Calculated properties

According to ωB97X-D3(BJ), the activated complex in the gas-phase conversion of MoCl<sub>5</sub> and Si(OH)<sub>2</sub>(OSiH<sub>3</sub>)<sub>2</sub> into Mo(OSi(OH)(OSiH<sub>3</sub>)<sub>2</sub>)Cl<sub>4</sub> and HCl (doublet path; second reactant: a molecular model of a geminal silanol; surface modeled: silica) has a Mo-Cl distance (breaking bond) of 2.60 Å, a Mo-Cl Mayer bond order (breaking bond) of 0.61, a H-O distance (breaking bond) of 1.28 Å, a H-O Mayer bond order (breaking bond) of 0.31, a Mo-O distance (forming bond) of 1.95 Å and a Mo-O Mayer bond order (forming bond) of 0.69. At the r²SCAN level, ScAu2 [I4/mmm] (r2SCAN structure) shows a product ρλ of resistivity and mean free path (constant mean free path, along a) of 15.8 ×10⁻¹⁶ Ω m², a product ρλ of resistivity and mean free path (constant mean free path, along c) of 17.2 ×10⁻¹⁶ Ω m² and a product ρλ of resistivity and mean free path (constant mean free path, from the conductivity's mean over directions) of 16.2 ×10⁻¹⁶ Ω m². At the PBE0-D3(BJ)//ωB97X-D3(BJ) level, the gas-phase dissociation Hf(NMe2)3(NEtMe) → Hf(NMe2)2(NEtMe) + NMe2 (remark: not checked against measurements) shows a bond dissociation energy at 0 K of 3.97 eV. According to LC-ωPBE-D3(BJ)/SMD//B3LYP-D4, the silicon nitride wet-etch step in which aqueous H<sub>3</sub>O⁺ breaks the Si-N bond of the model cluster Si(NHSiH<sub>3</sub>)<sub>2</sub>(NH<sub>2</sub>)-NHSiH<sub>3</sub> by acid hydrolysis (3 further explicit waters, etchant at 1 mol/L, associative path) (remark: this method missed its lab check; in ωB97M-V/SMD it lies below a neighboring minimum, so is no barrier from that side) has a Gibbs energy of the second transition state relative to the separated reactants (H transfer, 25 °C) of 8.2 kJ/mol. According to HSE06+rVV10 on r²SCAN+rVV10 geometries, one Ir atom on suspended single-layer 1H-MoSe<sub>2</sub> with two adjacent Se2 double vacancies, each an empty column (remark: not checked against measurements; leaving the opening costs more) has a barrier to pass through the sheet from where it lands of 0.64 eV. At the harmonic transition-state theory on optB88-vdW//rev-vdW-DF2 level, cyclo[CH(SiI<sub>3</sub>)CHCHCHCH]* decomposition to (Cp)* and SiI<sub>3</sub>* over Si-terminated TiSi(210) (indexed with b < c < a) (remark: the same calculation in rev-vdW-DF2 missed its lab check on barriers; close to its periodic image, so may depend on the cell's size) shows a log10 of the forward rate constant in s⁻¹ (200 °C) of 6.5, a log10 of the forward rate constant in s⁻¹ (300 °C) of 7.5, a log10 of the forward rate constant in s⁻¹ (400 °C) of 8.1 and a log10 of the reaction probability per collision from the gas (300 °C) of 0.0. According to LAK on r²SCAN geometries, a Ga atom (bonded to 4 O; 2.31 Å from the defect) at an O vacancy (charge +2; the missing O was bonded to 1 In and 2 Ga; nearest metals Ga at 2.3 Å, In at 2.5 Å, Ga at 2.6 Å, In at 3.1 Å and In at 3.6 Å) in amorphous oxide with a metal composition of In:Ga:Zn = 2:1:1 (remark: such values missed their lab check; a learned potential made the glass) has a quadrupole coupling C_Q of ⁷¹Ga of 22.7 MHz. According to HSE, a N-on-Ga antisite defect in gallium mononitride (GaN) (charge +1, spin 1/2, about C3v symmetry, nucleus: N with 3 Ga at 1.87 Å, 2.5 Å from the atom with the most spin) has a principal ¹⁴N hyperfine value (smallest in size) of 20.9 MHz, a principal ¹⁴N hyperfine value (middle in size) of 20.9 MHz, a principal ¹⁴N hyperfine value (largest in size) of 51.5 MHz and a core-polarization part of the isotropic ¹⁴N hyperfine coupling of -10.0 MHz. According to GGA-PBEsol, Ca and Zr co-doped wurtzite AlN (16.7% and 16.7% of cation sites, respectively) (stress-free, one quasi-random Al32Ca8Zr8N48 cell, uniform polarization reversal through the layered hexagonal structure) (remark: not checked against measurements) has a switching barrier of 124.5 meV per formula unit, an energy of the reversed state relative to the start, with the dopants left in place of -15.4 meV per formula unit and a spontaneous polarization (half the charge switched along c) of 109.7 μC/cm². At the scalar-relativistic Hartree-Fock level, an isolated pair of neutral Sn and Hf atoms (lowest electronic state found, relative to the separate atoms) (remark: not checked against measurements; lacks spin-orbit coupling, which matters here) shows an interaction energy (1.1 Å apart) of 181.5 eV, an interaction energy (1.2 Å apart) of 121.2 eV, an interaction energy (1.3 Å apart) of 81.86 eV, an interaction energy (1.4 Å apart) of 55.45 eV, an interaction energy (1.5 Å apart) of 37.78 eV and an interaction energy (1.6 Å apart) of 25.92 eV. At the transition-state theory on optB88-vdW//r²SCAN+rVV10 level, the reaction Ru(C6H6)(chd·H)* + H2 → RuH(C6H6)(chd·H)* + H* (with that H on an atom that held the fragment, and then RuC12H16 leaves to the gas) on amorphous SiO2 with 4.1 OH per nm², carrying the product of O-H* + Ru(C6H6)(chd) → O-Ru(C6H6)(chd·H)* (1.45 nm² cell, gas at 10 Pa) (remark: not checked against measurements; a lower path may exist; one patch of a glass that a learned potential made; the precursor's own reaction is doubtful; the reference surface relaxed to a lower form; the slab has a lower form; with estimated vibrations) shows a Arrhenius activation energy of the reaction from the adsorbed state (250 °C) of 0.80 eV, a log10 of the rate constant of the reaction from the adsorbed state in s⁻¹ (250 °C) of 4.4, a log10 of the reverse rate constant in s⁻¹ (250 °C) of 7.0 and a log10 of the reaction probability per collision (250 °C) of -11.2. At the PBE0-D3(BJ)//ωB97X-D3(BJ) level, gaseous SnF3Br (name: bromotrifluorotin) (remark: not checked against measurements) shows a vertical ionization energy of 12.21 eV, an adiabatic ionization energy of 11.58 eV, a vertical electron affinity of 1.52 eV, an adiabatic electron affinity of 2.61 eV and an anion vertical detachment energy of 3.86 eV. At the r²SCAN+rVV10 level, one triplet O2 molecule in organosilicate glass (SiCOH) with CH2 as a quarter of its bridges (modelled as Si32C16O48H32) (at one cell's lowest site, centred 2.69 Å from the nearest atom of the undisturbed glass, closest contact O to H 2.76 Å) (remark: not checked against measurements; the glass is a bond-switching model; the search can miss sites where the gas takes an electron or reacts) shows a solution energy (from the free gas, negative if bound) of -0.25 eV and a zero-point correction to the solution energy of 0.02 eV. At the LDA + Landauer transport level, a pair of B20-CoSi(001) leads joined through 28.6 × 10¹⁴ atoms cm⁻² of oxygen (listed from the bottom up, close-packed rows parallel) (remark: the same calculation in r2SCAN missed its lab check on sharp joins of pure metals; an idealized interface; may not be converged; sensitive to the cell, as the crystal has few channels; tunneling, so only an order of magnitude; its magnetic state is unsure; a lower structure may exist) shows a specific resistance of one spin channel alone (spin up) of 3980 fΩ m² and a specific resistance of one spin channel alone (spin down) of 8450 fΩ m². According to ωB97M-V without VV10//ωB97X-D3(BJ), gaseous SiH2I (name: iodosilyl radical) (remark: not checked against measurements) has a mean static electronic polarizability of 10.0 Å³. According to LAK on r²SCAN geometries, an O atom (bonded to 2 Ga and 1 Zn; 3.95 Å from the defect) at interstitial H (charge -1; as a hydroxyl; nearest metals Zn at 2.4 Å, Ga at 2.5 Å, In at 2.6 Å, In at 2.7 Å and Zn at 3.0 Å) in amorphous InGaZnO4 (cooled at 3 K/ps) (remark: such values missed their lab check; a learned potential made the glass; it may ionize in a larger cell; metals trap two of the electrons, and in HSE06 such forms are almost never as stable as charge +1; includes a lasting rearrangement of the glass) has a quadrupole coupling C_Q of ¹⁷O of 4.52 MHz. According to r²SCAN, an O atom (bonded to 2 In and 2 Ga; to 3 In and 1 Ga without the defect; 2.39 Å from the defect) at interstitial H (charge -1; as H on metal; nearest metals In at 1.7 Å, Ga at 2.3 Å, In at 3.0 Å, Ga at 3.2 Å and Ga at 3.2 Å) in indium gallium oxide (amorphous, 3 In per 1 Ga) (remark: not checked against measurements; a learned potential made the glass; the structure isn't a minimum in HSE06; usually not the lowest form at this charge; includes a lasting rearrangement of the glass; without the cell's charged background, about 0.2 eV higher per unit of positive charge; with the core hole its sign may differ) has an initial-state O 1s binding-energy shift (relative to its element's mean in the defect-free film) of 0.09 eV and an initial-state O 1s binding-energy shift (relative to the same atom without the defect) of -0.09 eV. At the ωB97M-V//r²SCAN+rVV10 level, the reaction O-H* + MoO2Cl2 → O-MoO2Cl* + HCl (first ligand exchange) on hydroxylated anatase TiO<sub>2</sub>(001) surface with a terminal OH density of 4.7 nm⁻² (1.28 nm² cell) (remark: r2SCAN+rVV10 missed its lab check on barriers; a more strongly bound state lies off this path) shows an activation barrier (from the adsorbed state) of 0.56 eV and an overall barrier (largest rise from any state to a later one, desorption included) of 0.71 eV. At the r²SCAN on HSE06 geometries level, a vacancy of C in 4H-SiC [P63mc] (4H polytype, charge -1, spin 1/2, on the quasi-cubic site of C, about Cs symmetry, nucleus: Si with 4 C at 1.88 to 1.90 Å, 3.11 Å from the atom with the most spin, mean of 2 alike) shows a net spin on the atom (in its Voronoi cell) of 0.019 electrons. According to r²SCAN-D4//ωB97X-D3(BJ), H-atom loss on electron ionization of gaseous PHCl<sub>2</sub> (products: PCl<sub>2</sub>⁺ + H + 2 e⁻) (remark: not checked against measurements) has a thermochemical threshold energy at 0 K of 11.58 eV. At the TASK on r²SCAN geometries level, InAs (F-43m) with Te on 3.7% of the As sites (6.6×10²⁰ cm⁻³) (periodic array of neutral dopants, at the undoped r2SCAN+rVV10 lattice, no spin-orbit coupling) (remark: the same calculation in HSE06 missed its lab check) shows a rise of the absorption edge (undoped host with as many electrons in rigid bands) of 1.403 eV, an optical effective mass (undoped host with as many electrons in rigid bands) of 0.264 m_e and a unscreened plasma energy (undoped host with as many electrons in rigid bands) of 1.85 eV. At the RPBE on rescaled r²SCAN geometries level, O migration by the interstitial mechanism in RhSi [Pnma] (remark: not checked against measurements) shows a migration barrier for diffusion along [010] (without zero-point energy) of 0.12 eV and a migration barrier for diffusion along [010] (with zero-point energy from r2SCAN) of 0.10 eV. At the RPBE//rev-vdW-DF2 level, Mo((CH3)3CN)2(N(CH3)2)2 adsorbed on Mo/Si-terminated tetragonal MoSi2(110) (remark: the same calculation in rev-vdW-DF2 missed its lab check) shows an adsorption energy (negative if bound) of 0.59 eV and a formation energy (against Mo(s), CH4(g), NH3(g) and H2(g)) of 13.58 eV. According to PBE0-D3(BJ), gaseous CuCl(NMe3) has a dipole moment of 8.56 D, a HOMO energy of -6.52 eV, a calculated HOMO-LUMO gap of 5.89 eV, a zero-point energy of 327.2 kJ/mol, a standard entropy at 298 K of 371 J/(mol K) and a harmonic wavenumber of the strongest infrared band of 3012 cm-1. According to a collision-limit estimate on r²SCAN-D4//PBE0-D3(BJ) with Lindemann falloff, the gas-phase reaction Cu(Me-amd) → Cu + Me-amd (Me-amd: N,N'-dimethylacetamidinate) (remark: not checked against measurements) has a log10 of an upper bound on the rate constant in s⁻¹ (300 °C, in 100 Pa of N2) of -6.2. At the r²SCAN+rVV10 level, one Rh atom on free-standing monolayer h-BN with a single B vacancy whose 3 rim atoms are replaced by O (at the transition state for passing through) shows a deformation energy of the sheet of 4.58 eV. At the HSE06 on r²SCAN+rVV10 geometries level, cation-codoped polar orthorhombic ZrO<sub>2</sub> containing Y (6.25% of cation sites) and Ta (6.25% of cation sites) ((001) film at 0% biaxial strain, one quasi-random Zr28Y2Ta2O64 cell, lowest unconstrained path found for polarization reversal in 32 formula units) shows a calculated band gap (at the transition state) of 5.48 eV. At the r²SCAN on HSE06 geometries level, interstitial O next to interstitial O in HfZrO4 [Pc] (polar orthorhombic phase, Hf and Zr in alternate (001) planes, charge -1, spin 1/2, about C1 symmetry, nucleus: Hf with 8 O at 2.03 to 2.31 Å, 4.31 Å from the atom with the most spin) (remark: this charge is never the stable one; the isotropic part lacks core polarization) shows an isotropic ¹⁷⁷Hf hyperfine coupling a of 8.24 MHz and an axial ¹⁷⁷Hf hyperfine coupling b (A∥ = a + 2b) of 3.82 MHz. At the r²SCAN+rVV10 level, H2 adsorbed on a full inhibitor layer of ethanol (bound by EtOH → C2H5O* + ½ H2; 5.7 per nm²) on bare Ru(0001) (1.57 nm² cell) (remark: includes a rearrangement of the surface; the adsorbed molecule has a nearly broken bond) shows a shortest distance from the molecule's H to the surface's Ru of 1.68 Å, an elongation of the molecule's most stretched H-H bond on adsorption of 31 % and a net Bader charge of the adsorbed molecule of -0.10 e. According to GGA-PBEsol, O-deficient monoclinic Hf<sub>0.5</sub>Zr<sub>0.5</sub>O<sub>2</sub> (P21/c) with 1.56% of O sites vacant and uncompensated (clamped to the polar phase's (001) plane at 0% biaxial strain, in its own lowest orientation, one quasi-random Hf16Zr16O63 cell) (remark: not checked against measurements) has a shortest edge of the pseudocubic cell of 5.034 Å, a middle edge of the pseudocubic cell of 5.241 Å and a longest edge of the pseudocubic cell of 5.260 Å. According to LAK on r²SCAN geometries, an O atom (bonded to 1 In, 1 Ga and 1 Zn; 3.15 Å from the defect) at interstitial H (charge -1; as a hydroxyl; nearest metals Zn at 2.3 Å, Ga at 2.3 Å, Zn at 2.6 Å, Zn at 2.7 Å and In at 2.7 Å) in amorphous oxide with a metal composition of In:Ga:Zn = 4:2:3 (remark: such values missed their lab check; a learned potential made the glass; metals trap two of the electrons, and in HSE06 such forms are almost never as stable as charge +1) has a quadrupole coupling C_Q of ¹⁷O of 4.24 MHz. At the rev-vdW-DF2 level, IrAl<sub>3</sub> [P6<sub>3</sub>/mmc, no. 194] (remark: not checked against measurements) shows a harmonic free energy of formation at 200 °C of -0.635 eV/atom, a harmonic free energy of formation at 300 °C of -0.632 eV/atom and a harmonic free energy of formation at 400 °C of -0.629 eV/atom.